Calculated properties

## a-Al2O3 with an OH site density of 7.2 sites/nm², reaction Mo(PhEt)2 → Mo(PhEt)* + PhEt (Mo(PhEt)2 = bis(ethylbenzene)molybdenum), slab cell with a surface area of 2.22 nm²
optB88-vdW//r2SCAN+rVV10 results
remark: not checked against measurements; one patch of a glass that a learned potential made; other bonds change too; the slab has a lower form
energy change of reaction from isolated reactants to adsorbed products: 0.45 eV
ΔEr for non-interacting reactants going to non-interacting products: 1.23 eV
product desorption energy: 0.78 eV

## monoclinic ZrO2(001) ALD starting surface with 7.5 bridging hydroxyls (OH) per nm², reaction O-H* + O-Hf(NMe2)3* → (O)2Hf(NMe2)2* + HNMe2 (later ligand exchange; following O-H* + Hf(NMe2)4 → O-Hf(NMe2)3* + HNMe2; the grafted Hf is bonded to two O and one OH of the surface), lateral cell area of 1.07 nm²
ωB97M-V//r2SCAN+rVV10 results
remark: not checked against measurements; other bonds change too
reaction energy with products at infinite separation: 0.97 eV
reaction energy to the adsorbed products, before desorption: -0.16 eV
E_des of the gaseous product: 1.13 eV

## amorphous SiO2 with 4.1 OH per nm², reaction Ru(tmm)(CO)3 → Ru(tmm)(CO)2* + CO (Ru(tmm)(CO)3 = tricarbonyl(trimethylenemethane)ruthenium), 1.45 nm² cell
rev-vdW-DF2//r2SCAN+rVV10 results
remark: not checked against measurements; one patch of a glass that a learned potential made; the slab has a lower form
energy change of reaction from isolated reactants to adsorbed products: 0.93 eV
ΔEr for non-interacting reactants going to non-interacting products: 0.98 eV
product desorption energy: 0.05 eV

## CH3N(CH)CHCHN(CH2)CH2* dissociation to CH3N(C)CHCHN(CH2)CH2* + H* on Ni-terminated δ-Ni2Si(100) (cell axes ordered b < a < c)
rev-vdW-DF2 results
remark: not checked against measurements
reaction energy at infinite separation of the adsorbed species: 0.45 eV